DFT results

Task: estimate the r2SCAN result for the (010) facet of orthorhombic lithium tantalum tungsten oxide (Li₂Ta₃WO₁₂) (space group Cmm2).
Answer: surface formation energy 0.64 J m⁻²

Task: estimate the r2SCAN result for the (102) facet of orthorhombic La-Mg-Sn compound LaMgSn (space group Pnma).
Answer: surface formation energy 0.85 J m⁻²

Q: What does r2SCAN give for the (10-1) surface of TaON (space group P21)?
A: The surface formation energy is 1.69 J m⁻².

Q: What does r2SCAN give for the (112̄0) facet of rhombohedral Rh-In-Sn compound Rh₃In₆Sn (space group R3̄m) (another cut)?
A: The surface formation energy is 0.97 J m⁻².

Task: estimate the r2SCAN+rVV10 result for the (0001) facet of rhombohedral LuOCl (space group R3̄m).
Answer: surface formation energy 0.11 J m⁻²

Q: What does r2SCAN give for the (011) facet of orthorhombic osmium platinum silicide (OsPtSi) (space group Pnma)?
A: The surface formation energy is 2.25 J m⁻².

Q: What does r2SCAN+rVV10 give for the (202̄1) facet of hexagonal Th-Au-Al compound ThAuAl (space group P6̄2m)?
A: The surface formation energy is 1.52 J m⁻².

Task: estimate the r2SCAN result for the (101) facet of tetragonal lithium beryllium oxide (Li₂BeO₂) (space group I4̄2d).
Answer: surface formation energy 0.86 J m⁻²

Task: estimate the PBE result for the (100) facet of MgCu4Sn-type LaMgNi₄ (another cut, no spin).
Answer: surface formation energy 1.39 J m⁻²

Task: estimate the r2SCAN result for the (211) facet of cubic Cr-Ga compound CrGa₄ (space group Im3̄m) (no spin).
Answer: surface formation energy 1.71 J m⁻²

Task: estimate the r2SCAN result for the (110) facet of cubic yttrium copper antimonide (YCuSb) (space group F4̄3m).
Answer: surface formation energy 0.70 J m⁻²

Q: What does PBE give for the (331) facet of cubic Li-Ir-Al compound LiIrAl₂ (space group Fm3̄m)?
A: The surface formation energy is 1.38 J m⁻².

Task: estimate the r2SCAN result for the (100) facet of monoclinic Hf-Zr compound HfZr₂ (space group C2/m).
Answer: surface formation energy 1.82 J m⁻²

Task: estimate the r2SCAN result for the (0001) facet of trigonal Th₂Sb₂N (space group P3̄m1).
Answer: surface formation energy 0.07 J m⁻²

Q: What does r2SCAN give for the (301) surface of AcPt2Si2 (space group C2/m) (remark: perhaps lowered by a distortion)?
A: The surface formation energy is 1.15 J m⁻².

Q: What does r2SCAN+rVV10 give for the (0001) facet of hexagonal sodium tin nitride (NaSnN) (space group P6₃mc) (remark: may be polar)?
A: The surface formation energy is 1.06 J m⁻².

Task: estimate the PBE result for the (101) facet of tetragonal Sr-Ga compound SrGa₄ (space group I4/mmm).
Answer: surface formation energy 0.72 J m⁻²

Task: estimate the r2SCAN+rVV10 result for the (111) facet of cubic Yb-Pt-Bi compound YbPtBi (space group F4̄3m).
Answer: surface formation energy 1.24 J m⁻²

Q: What does PBE give for the (100) surface of Ac3Sn (space group Pm-3m)?
A: The surface formation energy is 0.65 J m⁻².

Task: estimate the r2SCAN result for the (331) facet of half-Heusler MgCuSn.
Answer: surface formation energy 1.03 J m⁻²

Task: estimate the PBE result for the (111) facet of cubic Pa-Ta compound Pa₃Ta (space group Pm3̄m).
Answer: surface formation energy 1.50 J m⁻²

Q: What does r2SCAN+rVV10 give for the (111) surface of LaPt3B (space group Pm-3m)?
A: The surface formation energy is 0.93 J m⁻².

Q: What does r2SCAN give for the (101̄0) facet of hexagonal beryllium tungsten nitride (BeWN₂) (space group P6₃mc)?
A: The surface formation energy is 2.49 J m⁻².

Q: What does PBE give for the (210) facet of NaCl-type SnAs?
A: The surface formation energy is 0.43 J m⁻².

Q: What does PBE give for the (021) facet of orthorhombic Ca-Bi compound CaBi₂ (space group Cmcm)?
A: The surface formation energy is 0.43 J m⁻².

Q: What does r2SCAN+rVV10 give for the (100) surface of AgAlGeSe4 (space group I-4)?
A: The surface formation energy is 0.73 J m⁻².

Task: estimate the r2SCAN result for the (0001) facet of hexagonal La-Mg-Ni-Al compound La₃Mg₃Ni₂Al (space group P6̄2m) (no spin).
Answer: surface formation energy 0.94 J m⁻²

Q: What does r2SCAN give for the (0001) surface of V8Al4C3N (space group P-3m1)?
A: The surface formation energy is 2.53 J m⁻².

Q: What does r2SCAN give for the (111) facet of cubic Lu-Pd-Sn compound LuPd₂Sn (space group Fm3̄m)?
A: The surface formation energy is 1.41 J m⁻².

Q: What does PBE give for the (111) facet of monoclinic barium tantalum nitride (Ba₃Ta₅N₁₀) (space group Cm)?
A: The surface formation energy is 0.90 J m⁻².

Q: What does r2SCAN+rVV10 give for the (110) surface of Cs3Ir4Sn4 (space group I-43m)?
A: The surface formation energy is 0.42 J m⁻².

Q: What does r2SCAN+rVV10 give for the (10-14) surface of CsZrTe2 (space group R-3m)?
A: The surface formation energy is 0.28 J m⁻².